DFT results

trigonal Ca2RuZn6 (space group P-3m1, No. 164) by DFT-PBEsol → energy of formation -0.19 eV per atom
Ca4Pt2Pd (space group R-3m) by DFT-PBEsol → density of states within about 0.2 eV of the Fermi level 0.297 states/eV per atom, shear modulus (Hill average) 26.18 GPa, Young's modulus (Hill average) 68.31 GPa, elastic constant C11 92.04 GPa, elastic constant C12 44.21 GPa, elastic constant C13 41.29 GPa
Co2Pt3Mn4 (space group C2/m) by DFT-PBEsol → volume 13.0 Å³ per atom
Ca3BPO3 (space group P63/mmc), Ge substituting for B, 1 in 6 by DFT-HSE06 → calculated widest gap near the Fermi level 1.911 eV, calculated gap between filled and empty levels 0.914 eV, net spin moment of the cell 1 μB, largest spin moment on one atom 0.107 μB
tetragonal SrRhPdP2 (space group I-4m2, No. 119), lithium replacing palladium, 1 in 5 by r²SCAN+SOC (remark: doubtful: it includes the strain energy of another functional's geometry) → substitution energy -0.39 eV
monoclinic K2W2O7 (010) (space group P2_1/c, No. 14), 20.6 Å film by DFT (LDA) → surface energy 0.31 J/m²
ZrTeSe4 (space group P2/m), sheet, 2 layers by r²SCAN+D3(BJ) → electron affinity 4.70 eV
In6GaSn2 (space group C2/m), (100) surface, 12.4 Å film by DFT-PBEsol → mean distance to the nearest neighbour 3.110 Å, distance between the film's outermost nuclei 10.63 Å, shortest distance between two atoms 3.002 Å
rhombohedral HfPd3 (0001) (space group R-3m, No. 166), 18.3 Å film by TM → density of states within about 0.2 eV of the Fermi level 0.153 states/eV per atom
tetragonal ordered In0.2Al0.8P (space group I-4, No. 82) by DFT-PBEsol → calculated smallest direct gap 1.971 eV
monoclinic HfWO5 (space group Pm, No. 6), neutral missing tungsten atom (site 2 of 2), 28-atom cell, from the pure elements by BEEF-vdW (remark: doubtful: it includes the strain energy of another functional's geometry) → defect formation energy 14.90 eV
hexagonal BaSrAu6Ga4 (space group P6/mmm, No. 191) by TM → calculated band gap 0.00 eV
orthorhombic ordered MoS1.5Te0.5 (space group Pmc2_1, No. 26), neutral antisite molybdenum on the tellurium sublattice, 24-atom cell by DFT-r2SCAN → net spin moment of the cell 2 μB, largest spin moment on one atom 1.996 μB
monoclinic Ba2Ga2O5 (space group C2/m, No. 12) by MACE-MPA-0 (machine-learned potential) → energy of formation -2.34 eV per atom
monoclinic Fe4Pt3Pd2 (space group C2/m, No. 12) by DFT-HSE06 → density of states within about 0.2 eV of the Fermi level 0.337 states/eV per atom, spin polarisation near the Fermi level -38.56 %, largest spin moment on one atom 3.553 μB
tetragonal SrMnNiGe2 (100) (space group I-4m2, No. 119), 6.2 Å film by DFT-HSE06 → calculated band gap 0.00 eV